Calculated properties

Compound  Space group  System  Functional  Average distance an electron travels between collisions at room temperature [nm]
NiAs-type NbS  P63/mmc  started as NiAs type  DFT-PBEsol  2.465